{"formula": "calcium yttrium scandium sulfide Ca₂YScS₄", "sg": "P2/m", "xc": "r2SCAN", "4d orbital population per Y atom (occupied states)": 2.2, "3d orbital population per Sc atom (occupied states)": 1.9, "centroid of the occupied Sc 3d PDOS (E_F = 0) [eV]": -3.30, "3p orbital population per S atom (occupied states)": 5.0, "centroid of the occupied S 3p PDOS (E_F = 0) [eV]": -5.07}
{"formula": "Sc₂Zn₁₆In intermetallic", "sg": "R3m", "xc": "r2SCAN", "ρλ along the worst axis [×10⁻¹⁶ Ω m²]": 21.4}
{"formula": "Cr₈CuFe₂NiS₁₆", "sg": "R3m", "xc": "r2SCAN shifted to the HSE06 gap", "computed absorption onset energy minus bandgap [eV]": 0.16, "threshold energy for direct absorption of 10 per micrometer [eV]": 1.07, "direct-transition absorption coefficient α(589 nm) [per μm]": 41, "maximum theoretical PV efficiency for a 0.5-micrometer-thick absorber (direct absorption only) [%]": 25.0}
{"formula": "V₄Rh₃Pt₂ intermetallic", "sg": "C2/m", "xc": "r2SCAN", "mean Bader charge on vanadium atoms [e]": 1.14, "mean Bader charge on rhodium atoms [e]": -0.72, "mean Bader charge on platinum atoms [e]": -1.18}
{"formula": "BaPtBi", "sg": "C2/m", "xc": "r2SCAN+rVV10", "modulus of the bismuth nuclear quadrupole coupling e²Qq/h [MHz]": 471, "highest ν_NQR(Bi) [MHz]": 74.7}
{"formula": "Sr3MoO6", "sg": "R-3", "xc": "r2SCAN", "V_zz(Sr) [×10²¹ V/m²]": -3.18, "asymmetry parameter of the electric field gradient at Sr": 0.65, "modulus of the strontium nuclear quadrupole coupling e²Qq/h [MHz]": 23.5, "highest ν_NQR(Sr) [MHz]": 3.77}
{"formula": "Ti₂RhZn intermetallic", "sg": "P4/mmm", "xc": "r2SCAN", "ε_1 at 633 nm": -5.8, "optical dielectric constant (imaginary part, 633 nm)": 21}
{"formula": "Hf4CN3", "sg": "Pm-3m", "xc": "r2SCAN", "σ_abs/V for a small spherical nanoparticle in water at λ = 400–700 nm [μm²/μm³]": 53, "σ_abs/V for a small spherical nanoparticle in water at λ = 700–1350 nm [μm²/μm³]": 1.4}
{"formula": "ZrTi3Nb", "sg": "C2/m", "xc": "r2SCAN", "plasma frequency [eV]": 2.69, "square root of the mean-square Fermi velocity [×10⁵ m/s]": 1.98, "electrical resistivity times electron MFP [×10⁻¹⁶ Ω m²]": 14.6, "smallest principal plasma frequency [eV]": 1.67, "maximum Drude plasma frequency [eV]": 3.12, "best-axis ρλ [×10⁻¹⁶ Ω m²]": 11.3}
{"formula": "cerium cobalt germanide CeCoGe", "sg": "P4/nmm", "xc": "r2SCAN", "mean Bader charge on cerium atoms [e]": 1.26, "mean Bader charge on cobalt atoms [e]": -0.32, "mean Bader charge on germanium atoms [e]": -0.95}
{"formula": "thallium lead uranium selenide Tl₂PbUSe₄", "sg": "P2/m", "xc": "r2SCAN+rVV10 shifted to the HSE06 gap", "RI at 589 nm (vibration direction 53° from a)": 3.22, "principal refractive index at 589 nm (axis inclined 35° to c)": 3.24, "refractive index n along [010] at λ = 589 nm": 3.36}
{"formula": "hafnium chromium antimonide Hf₅CrSb₂", "sg": "I4/mcm", "xc": "r2SCAN", "5d orbital population per Hf atom (occupied states)": 3.1, "centroid of the occupied Hf 5d PDOS (E_F = 0) [eV]": -1.92, "3d orbital population per Cr atom (occupied states)": 5.0, "centroid of the occupied Cr 3d PDOS (E_F = 0) [eV]": -1.94, "5s orbital population per Sb atom (occupied states)": 1.4, "centroid of the occupied Sb 5s PDOS (E_F = 0) [eV]": -10.56}
{"formula": "Cl₆NaTeTl", "sg": "P3̄1c", "xc": "r2SCAN+rVV10", "m_e* (∥ ab) [m0]": 1.8, "electron effective mass along c [m0]": 1.6}
{"formula": "BaRhGa4", "sg": "Pmma", "xc": "r2SCAN", "E_form [eV/atom]": -0.5}
{"formula": "praseodymium gadolinium chloride PrGdCl₃", "sg": "C2/m", "xc": "r2SCAN+rVV10", "electron density-of-states effective mass [m0]": 5.8, "effective density of states in the conduction band at 300 K [cm⁻³]": 3.5e+20, "energy of the next same-spin conduction band above the lowest conduction band [eV]": 0.16, "hole effective mass [m0]": 4.4, "valence-band density-of-states effective mass [m0]": 5.9, "effective DOS N_v (T = 300 K) [cm⁻³]": 3.6e+20}
{"formula": "rhodium iridium oxide Rh₂IrO₆", "sg": "P4₂/mnm", "xc": "r2SCAN", "net magnetization [T]": 0.061, "spin polarisation at the Fermi level [%]": 38}
{"formula": "Au₂BaGeS₂Se₂", "sg": "C2", "xc": "r2SCAN+rVV10 shifted to the HSE06 gap", "RI at 589 nm (vibration direction 30° from a)": 2.74, "principal refractive index at 589 nm (axis inclined 14° to c)": 2.96, "refractive index n along [010] at λ = 589 nm": 2.99}
{"formula": "V6SiP", "sg": "Pm-3", "xc": "r2SCAN", "N(E_F) [per eV per atom]": 1.14}
{"formula": "Sr₂PdIn₈ intermetallic", "sg": "P4/mmm", "xc": "r2SCAN", "bare Drude plasma energy [eV]": 5.08, "lowest of the three principal unscreened plasma energies [eV]": 4.14, "first (lowest) plasmon energy [eV]": 11.28, "plasmonic figure of merit −ε′/ε″ at 633 nm": 1.1, "solar absorptance at zero transmittance [%]": 23, "light transmittance τ_v of a 10 nm layer [%]": 21}
{"formula": "alpha-(UO₂)₂(C₂O₄)(OH)₂·2H₂O", "xc": "r2SCAN+rVV10 shifted to the HSE06 gap", "long-wavelength limit of the optical refractive index n_∞": 1.73, "high-frequency dielectric constant": 3.00, "refractive index at a wavelength of 589 nm": 1.76, "long-wavelength Δn": 0.159, "Δn(589 nm)": 0.159, "V_d": 36}
{"formula": "Rh₃PdPt₄ intermetallic", "sg": "I4/mmm", "xc": "r2SCAN", "E_form [eV/atom]": 0.0}
{"formula": "EuZn2Ge2", "sg": "P4/nmm", "xc": "r2SCAN", "4s orbital population per Ge atom (occupied states)": 1.5, "centroid of the occupied Ge 4s PDOS (E_F = 0) [eV]": -8.79, "4p orbital population per Ge atom (occupied states)": 3.4, "centroid of the occupied Ge 4p PDOS (E_F = 0) [eV]": -3.18}
{"formula": "NbMnFeSi", "sg": "F-43m", "xc": "r2SCAN", "volume per atom [A^3/atom]": 12}
{"formula": "RbNaO", "sg": "P4/nmm", "xc": "r2SCAN", "bandgap pressure coefficient α_P [meV/GPa]": 152, "computed dE_g/d ln V [eV]": -6.10, "computed logarithmic volume derivative of the minimum direct bandgap [eV]": -6.49, "B [GPa]": 40.2}
{"formula": "calcium zinc aluminum germanide Ca₃ZnAl₃Ge₂", "sg": "P6̄2m", "xc": "r2SCAN", "ρλ along the worst axis [×10⁻¹⁶ Ω m²]": 28.1}
{"formula": "BaIr₆Al₁₂ intermetallic", "sg": "R3̄m", "xc": "r2SCAN", "average Bader volume of Ba [Å3]": 26.8, "average Bader volume of Ir [Å3]": 35.2, "average Bader volume of Al [Å3]": 7.4}
{"formula": "Ca₃LaZn₄ intermetallic", "sg": "P4/mmm", "xc": "r2SCAN", "σ_abs/V for a small spherical nanoparticle in water at λ = 400–700 nm [μm²/μm³]": 29, "σ_abs/V for a small spherical nanoparticle in water at λ = 700–1350 nm [μm²/μm³]": 6.0}
{"formula": "MgZn2Al", "sg": "P4/mmm", "xc": "r2SCAN", "V_zz(Mg) [×10²¹ V/m²]": 0.08, "asymmetry parameter of the electric field gradient at Mg": 0.00, "modulus of the magnesium nuclear quadrupole coupling e²Qq/h [MHz]": 0.399, "highest ν_NQR(Mg) [MHz]": 0.120, "V_zz(Zn) [×10²¹ V/m²]": 0.84, "asymmetry parameter of the electric field gradient at Zn": 0.24}
{"formula": "Cs2YScTe4", "sg": "P2/m", "xc": "r2SCAN+rVV10 shifted to the HSE06 gap", "computed absorption onset energy minus bandgap [eV]": 0.66, "threshold energy for direct absorption of 10 per micrometer [eV]": 2.56, "direct-transition absorption coefficient α(589 nm) [per μm]": 0.32, "maximum theoretical PV efficiency for a 0.5-micrometer-thick absorber (direct absorption only) [%]": 13.0}
{"formula": "Sb₂SeTeY₄", "sg": "P2/m", "xc": "r2SCAN+rVV10", "ρλ along the worst axis [×10⁻¹⁶ Ω m²]": 22.2}
{"formula": "Ge₂N₂O", "sg": "Cmc2₁", "xc": "r2SCAN", "electron density-of-states effective mass [m0]": 0.32, "effective density of states in the conduction band at 300 K [cm⁻³]": 4.5e+18, "splitting between the lowest and second-lowest conduction bands [eV]": 1.37, "hole effective mass [m0]": 3.7, "valence-band density-of-states effective mass [m0]": 4.4, "effective DOS N_v (T = 300 K) [cm⁻³]": 2.3e+20}
{"formula": "O₄ScY", "sg": "Cm", "xc": "r2SCAN", "4d orbital population per Y atom (occupied states)": 1.2, "occupied Y 4d band centre relative to the VBM [eV]": -2.95, "3d orbital population per Sc atom (occupied states)": 1.1, "occupied Sc 3d band centre relative to the VBM [eV]": -2.46, "2p orbital population per O atom (occupied states)": 4.7, "occupied O 2p band centre relative to the VBM [eV]": -2.57}